Calculated properties

Q: What does DD-r2SCANH with spin-orbit coupling give for Mg₄CdSe₅ [P3m1, #156]?
A: The smallest vertical gap relative to the band gap Eg, both from DD-r2SCANH is 0.00 eV.

Q: What does HSE06, as a correction to r2SCAN+rVV10 give for the (110) surface of CdSnSb2 [I-42d]?
A: The IP_HSE06 is 4.73 eV and the E_vac − E_CBM (HSE06, most stable face) is 4.32 eV.

Task: estimate the r²SCAN result for the (20-1) surface of WAs2 [C2/m].
Answer: r2SCAN Ead(CO) -1.132 eV

Task: estimate the r2SCAN+rVV10 result for a (213̄0)-oriented Sc₆IrSb₂ surface [P6̄2m, #189].
Answer: surface formation energy 1.27 J m-2

Task: estimate the PBEsol+U+V (U and V by linear response) result for Magnéli phase V5O9 [P-1] (element: V).
Answer: maximum local magnetic moment (PBEsol+U+V) 1.51 Bohr magnetons

Task: estimate the r²SCAN result for ThIrH₃ [P2₁/m, #11].
Answer: crystal density 12.52 g/cm^3, energy relative to the most stable decomposition products -31 meV atom⁻¹, E_coh per atom 4.62 eV/atom and D(EF) 0.29 per eV per atom

Task: estimate the r2SCAN+rVV10 result for Hf₂TaMn₃ [Pbcm, #57] (remark: the magnetic order is undecided).
Answer: magnetization M 0.00 μ_B/atom

Task: estimate the r²SCAN result for a (102)-oriented GaNb₃O₉ surface [Pmc2₁, #26].
Answer: surface formation energy 0.87 J m-2

Task: estimate the r2SCAN+rVV10 result for Ir₂Pt [P3̄m1, #164].
Answer: G 172 GPa and E-modulus 442 GPa

Q: What does r2SCAN+rVV10 give for Ta₂MnAl₃ [R3̄m, #166]?
A: The B0 is 164 GPa.

Q: What does r2SCAN+rVV10 give for Nd(HCO₂)₃ [R3m, #160]?
A: The B0 is 88 GPa.

Q: What does r²SCAN give for a (111)-oriented Sc₂Ir₅AlB₂ surface [P4/mbm, #127]?
A: The work function Φ is 4.00 eV.

Task: estimate the r²SCAN result for He at an interstitial site in Hf₅ZrN₅ [C2/m, #12].
Answer: single-atom helium binding energy in the host -3.47 eV, excess volume of the cell with one added He atom over the pristine cell 4.0 Å³ and change in the cell's net magnetic moment due to a single helium interstitial 0.00 Bohr magnetons

Task: estimate the r²SCAN result for Ruddlesden-Popper Ba₂SnO₄ [I4/mmm, #139].
Answer: E_form -2.58 eV/atom

Q: What does r2SCAN+rVV10 give for K₈Pb₃HgCl₁₆ [C2/m, #12]?
A: The mean atomic volume is 30.0 A^3/atom.

Q: What does r²SCAN give for La3AuO [Pnma]?
A: The E_form is -1.59 eV/atom.

Task: estimate the the study of doping limits (r2SCAN, against HSE06's band edges) result for DyAgTe₂ [P4̄2₁m, #113].
Answer: n-type doping limit below the CBM 0.598 eV and EF − EV at the p-type doping limit -0.15 eV

Q: What does r2SCAN+D4 give for the (10-1) surface of GeNbTe6 [C2/m]?
A: The work function Φ is 4.18 eV.

Q: What does r2SCAN+rVV10 give for MgSn₂B₂O₈ [P1̄, #2]?
A: The magnetization M is 0.00 μ_B/atom.

Q: What does r2SCAN+U give for a (101̄)-oriented FeTi₂O₅ surface [C2/c, #15] (on: cation) (remark: with the H2O split)?
A: The adsorption energy of H₂O at a cation site is -2.01 eV.

Q: What does r2SCAN+rVV10 give for monoclinic AgSbS₂ [C2/c, #15]?
A: The calculated bandgap energy is 1.48 eV.
Measurements on it find a band gap of 1.7 eV (miargyrite).

Task: estimate the the study of adsorption in BEEF-vdW (on RPBE's structures) result for a (011̄2)-oriented Zr₃N₂ surface [R3̄c, #167].
Answer: BEEF-vdW error estimate for E_ads(H) 0.07 eV

Task: estimate the r²SCAN result for a (211)-oriented Ho₃AlN surface [Pm3̄m, #221].
Answer: work function Φ 2.94 eV

Q: What does r²SCAN give for the (001) surface of CuAl3As2Te2 [P-4m2]?
A: The surface formation energy is 0.37 J m-2.